## the reaction WI2* → WI* + I* on W(110)
harmonic transition-state theory on RPBE//rev-vdW-DF2 results
remark: a bond is so stretched that an adsorbate may be little more than its pieces; the barrier may be too low, as DFT didn't follow the whole path
log10 k_fwd (s⁻¹) at 200 °C: 11.0
log10 k_fwd (s⁻¹) at 300 °C: 11.2
log10 k_fwd (s⁻¹) at 400 °C: 11.4

## the gas-phase insertion SiCl4 + GeH2 → GeH2ClSiCl3
CCSD(T)//ωB97X-D3(BJ) results
remark: the same calculation in ωB97M-V missed its lab check on activation energies; its basis overbinds saddles with such heavy atoms, so the barrier is probably too low
activation enthalpy at 298 K relative to the separated reactants on the singlet surface: 13.7 kJ/mol